DFT results

* fcc Ir (#225): MACE-MPA-0 (machine-learned potential) shear modulus (Hill average) 227.7 GPa, Young's modulus (Hill average) 584.0 GPa, elastic constant C11 706.2 GPa, elastic constant C12 317.5 GPa, elastic constant C44 253.2 GPa, Poisson's ratio (Hill average) 0.282; vs experimental value: shear modulus = 210 GPa (fcc, 298 K, annealed), Young's modulus = 530 GPa (fcc, 298 K, annealed), C11 = 580 GPa (fcc, 298 K), C12 = 242 GPa (fcc, 298 K), C44 = 256 GPa (single crystal, 300 K), Poisson's ratio = 0.26 (fcc, 298 K, annealed)
* In2GaAlAs4 (#6), +2% biaxial strain in the (001) plane: SevenNet-0 (machine-learned potential) volume 27.2 Å³ per atom
* Y3ScSi6N8O6 (#8), +0.5% uniaxial strain along [100]: SevenNet-0 (machine-learned potential) volume 11.9 Å³ per atom
* CoNiZnSn (#99), -1.2% biaxial strain in the (001) plane: SCAN magnetic moment 0.33 μB per atom
* SnSi5C6 (#156), -0.8% biaxial strain in the (0001) plane: PBE+D3 hole mass (harmonic mean over directions) 0.617 m_e, energy relative to the unstrained cell 2.320 meV/atom, mean in-plane stress, positive in tension -4.246 GPa
* NaAuC2N2 (#148): r²SCAN+D4 theoretical band gap 1.63 eV
* Ta2VMn (#10), +2% biaxial strain in the (001) plane: LDA theoretical band gap 0.00 eV
* WAlN2 (#156): GGA-PBE lowest optical phonon at the zone centre (negative if imaginary) 173.7 cm⁻¹